Computed values

ordered Al0.75In0.25N (Amm2), ordered, space group Ima2 by DFT (r2SCAN) → energy relative to the P-43m order 23.92 meV/atom